Calculated properties

AlAsZr₄ (P4/mcc, tetragonal) / r²SCAN / plasma energy ħω_p 3.02 eV / root-mean-square Fermi velocity 3.57 ×10⁵ m/s / interconnect figure of merit ρλ 21.8 ×10⁻¹⁶ Ω m² / lowest free-carrier plasma energy 2.66 eV / maximum plasma frequency 3.64 eV / product of resistivity and electron mean free path along the most favourable axis 18.5 ×10⁻¹⁶ Ω m²
C₁₀H₁₆BrCuN₄S₂ (C2/c, monoclinic) / r²SCAN+rVV10 / 2p-projected electron count per N site in the occupied bands 3.0 / DOS-weighted average of E − E_VBM over occupied N 2p states -6.87 eV / 1s-projected electron count per H site in the occupied bands 0.6 / DOS-weighted average of E − E_VBM over occupied H 1s states -6.72 eV / 3d-projected electron count per Cu site in the occupied bands 9.8 / DOS-weighted average of E − E_VBM over occupied Cu 3d states -0.90 eV
At₃CsRb₂ (P-3m1, trigonal) / r²SCAN+rVV10 / electric field gradient V_zz at Cs -1.68 ×10²¹ V/m² / (V_xx − V_yy)/V_zz at the Cs site 0.00 / Cs quadrupolar coupling constant C_Q (absolute value) 0.139 MHz / highest nuclear quadrupole resonance frequency of cesium 0.030 MHz / electric field gradient V_zz at Rb 0.36 ×10²¹ V/m² / (V_xx − V_yy)/V_zz at the Rb site 0.00
ordered Mg₀.₅Cd₀.₅S (P1, triclinic) / HSE / calculated smallest valence-to-conduction band separation at the same k-point 2.97 eV / calculated SOC-corrected band gap 2.97 eV
Mo₃Ta (Immm, orthorhombic) / r²SCAN / electric field gradient V_zz at Ta -1.93 ×10²¹ V/m² / (V_xx − V_yy)/V_zz at the Ta site 0.33 / Ta quadrupolar coupling constant C_Q (absolute value) 148 MHz / highest nuclear quadrupole resonance frequency of tantalum 31.4 MHz
Al₂Au₄MgY (R-3m, rhombohedral) / r²SCAN / interband ε_2 at 3 eV 12 / interband ε_2 at 5 eV 5.2
AcRhSnO6 (P-31c) / r²SCAN / g(E_F) 0.19 per eV per atom
EuGe₄LuN₇ (P6₃mc, hexagonal) / r²SCAN / Eu local moment 6.88 μB
AgAsO₆W (P-31c, trigonal) / r²SCAN / formation energy from the elements -1.48 eV/atom
Cl₆FePt (C2/c, monoclinic) / r²SCAN+U+rVV10 / largest sphere-integrated spin magnetisation 3.61 μB
BaBe₂Cl₈Mn (R-3, rhombohedral) / r²SCAN+U shifted to the HSE06 gap / absorption threshold for vertical transitions at α = 1 μm⁻¹ 6.10 eV / calculated offset of the absorption onset above the band gap 0.50 eV / absorption threshold for vertical transitions at α = 10 μm⁻¹ 6.59 eV / optical absorption coefficient for vertical transitions at a wavelength of 589 nm 0.00 per μm / theoretical maximum power conversion efficiency of a 0.5 μm thick solar cell from direct absorption 0.0 %
Fe2Co13 (P-1) / r²SCAN / elastic stiffness constant C24 -17.5 GPa / elastic stiffness constant C25 17.1 GPa / elastic stiffness constant C26 52.0 GPa / elastic stiffness constant C34 -1.3 GPa / elastic stiffness constant C35 -49.8 GPa / elastic stiffness constant C36 -15.8 GPa
Dy3Si3O10F (P21/c) / r²SCAN / 2p-projected electron count per F site in the occupied bands 5.5 / DOS-weighted average of E − E_VBM over occupied F 2p states -3.76 eV
Bi₂CoO₅ (C2/c, monoclinic) / r²SCAN+U shifted to the HSE06 gap / long-wavelength index of refraction 3.42 / electronic dielectric constant 11.7 / index of refraction n for 589 nm light 2.40 / long-wavelength refractive-index anisotropy 1.304 / birefringence at 589 nm 0.613 / absorption threshold for vertical transitions at α = 1 μm⁻¹ 0.59 eV
In₂La₃NiRh₂Sn (Amm2, orthorhombic) / r²SCAN / ħω_p (intraband, unscreened) 2.75 eV / unscreened plasma energy (minimum over polarisation directions) 2.27 eV / lowest plasmon excitation energy 12.55 eV / localised surface plasmon Q factor (−ε_1/ε_2) for 633 nm light 0.02 / fraction of incident sunlight absorbed by an opaque specimen 44 % / luminous transmittance of a 10 nm thick film 23 %
Na2CeCu2Se4 (C2/m) / r²SCAN / Cu quadrupolar coupling constant C_Q (absolute value) 7.08 MHz / highest nuclear quadrupole resonance frequency of copper 3.76 MHz